| Compound | System | Functional | Remark | Transition-state energy relative to that on the clean surface, both referenced to the gas phase [eV] |
|---|---|---|---|---|
| the reaction Rh(cod)(Cp)* + O* → Rh(cyclo[CCHCHCHCH])(cod)* + OH* on Rh(211) precovered with 7.9 O per nm² | 1.78 nm² cell, cod: 1,5-cyclooctadiene | RPBE//rev-vdW-DF2 | the layer rearranges into a higher form than its reference, and a lower one may exist; the clean surface's cell may differ in width | 2.81 |
| the reaction Ru(CH3)Cp(CO)2* → Ru(CH2)Cp(CO)2* + H* on Ru(0001) precovered with 1.9 (Cp) per nm² | 1.59 nm² cell | RPBE//rev-vdW-DF2 | the clean surface's value is doubtful | 0.74 |
| the reaction N2H4* → NH2NH* + H* on Mo(110) precovered with 2.3 (EtCp) per nm² | 1.75 nm² cell | optB88-vdW//rev-vdW-DF2 | the same calculation in rev-vdW-DF2 missed its lab check on clean surfaces' barriers; the clean surface's cell may differ in width | 0.65 |
| reaction Ir(C2H4)2(acac)* → Ir(C2H4)2* + acac* on Ir(111) precovered with 5.0 C2H5 per nm² | 1.61 nm² cell, acac: acetylacetonate | r²SCAN+rVV10//rev-vdW-DF2 | the same calculation in rev-vdW-DF2 missed its lab check on clean surfaces' barriers; the barrier may be too high, as the path starts above the reactants' lowest state; DFT didn't follow the whole path; it binds differently on the clean surface | 4.24 |
| the reaction Si3H8* → SiH3SiHSiH3* + H* on Ru/Si-terminated CsCl-type RuSi(110) precovered with 14.4 Si per nm² | 0.97 nm² cell | RPBE//rev-vdW-DF2 | the surface itself rearranges; the clean surface was searched harder than the layer; it binds differently on the clean surface | 2.62 |
| reaction Cu(P(CH3)3)(acac)* → Cu(P(CH3)3)* + acac* on Al-terminated θ-CuAl2(001) precovered with 8.2 O per nm² | 1.83 nm² cell, acac: acetylacetonate | rev-vdW-DF2 | this method missed its lab check on clean surfaces' barriers; the layer has a lower arrangement that the search missed; the saddle has no imaginary mode on a rigid slab; the surface itself rearranges; counts from the reactant's rearranged layer; the search may have missed a lower arrangement of the layer; the saddle is mainly another motion than the bond's breaking; it binds differently on the clean surface; the clean surface's cell may differ in width; the clean surface's value is doubtful | 0.01 |
| the reaction Rh(CH2CHCH2)(CO)2* → Rh(CO)2* + CH2CHCH2* on Si-terminated MnP-type RhSi(011) (axes b < a < c) precovered with 7.6 I per nm² | 1.58 nm² cell | RPBE//rev-vdW-DF2 | the surface itself rearranges; the layer rearranges into a higher form than its reference, and a lower one may exist; only an estimate, as no saddle converged; it binds differently on the clean surface | 5.63 |
| SiH₂Cl₂* → SiHCl₂* + H* on the Ni-terminated δ-Ni₂Si(100) surface (b < a < c setting) with 13.4 Si/nm² preadsorbed | supercell area of 1.05 nm² | rev-vdW-DF2 | this method missed its lab check on clean surfaces' barriers; the surface itself rearranges; it binds differently on the clean surface | 1.91 |
| reaction SiH3Cl* → SiH2Cl* + H* on Si-terminated PtSi(011) (axes b < a < c) precovered with 3.8 CH3 per nm² | supercell area of 1.58 nm² | rev-vdW-DF2 | this method missed its lab check on clean surfaces' barriers; it binds differently on the clean surface | -0.14 |
| the reaction Si3H8* → SiH3SiH2* + SiH3* on Si-terminated CoSi2(111) precovered with 2.7 Me-amd per nm² | 1.49 nm² cell, Me-amd: N,N'-dimethylacetamidinate | rev-vdW-DF2 | this method missed its lab check on clean surfaces' barriers; the layer has a lower arrangement that the search missed; the barrier may be too high, as the path starts above the reactants' lowest state; the layer rearranges into a higher form than its reference, and a lower one may exist; the clean surface's cell may differ in width | 0.50 |
| the reaction Si3H8* → SiH3SiH2SiH2* + H* on Ni/Si-terminated NiSi(111) precovered with 8.6 CO per nm² | 1.16 nm² cell | rev-vdW-DF2 | this method missed its lab check on clean surfaces' barriers; the surface itself rearranges; the layer rearranges into a higher form than its reference, and a lower one may exist; the saddle is mainly another motion than the bond's breaking; it binds differently on the clean surface | 1.25 |
| reaction Ru(acac)3* → Ru(CH3C(O)CC(CH3)O)(acac)2* + H* on Al-terminated RuAl(100) precovered with 14.9 Al per nm² | 1.61 nm² cell, acac: acetylacetonate | RPBE//rev-vdW-DF2 | the barrier may be far too high, as the path may not begin at the reactant's lowest pose; the layer is metastable; the barrier may be too low, as DFT didn't follow the whole path; it binds differently on the clean surface | -1.43 |
| the reaction SiH2Cl2* → SiH2Cl* + Cl* on Co/Si-terminated CoSi(100) precovered with 1.3 iPr-amd per nm² | 1.56 nm² cell, iPr-amd: N,N'-diisopropylacetamidinate | r²SCAN+rVV10//rev-vdW-DF2 | the same calculation in rev-vdW-DF2 missed its lab check on clean surfaces' barriers; the barrier may be too high, as the path starts above the reactants' lowest state; the slab's lower magnetic state isn't used; the clean surface's value is doubtful; the clean surface's cell may differ in width | -0.04 |
| SiH₂I₂* scission to SiH₂I* + I* on Si-terminated IrSi (011) (axis convention b < a < c) precovered by 19.1 Ir nm⁻² | supercell area of 1.57 nm² | optB88-vdW//rev-vdW-DF2 | the same calculation in rev-vdW-DF2 missed its lab check on clean surfaces' barriers; the surface itself rearranges; the saddle is mainly another motion than the bond's breaking; the clean surface's value is doubtful | -0.69 |